Simulation summary

At the DFT-HSE06 level, monoclinic Zn3Mg3S2Te2Se2 (Cm) shows a mean electron mass of 0.19 m_e.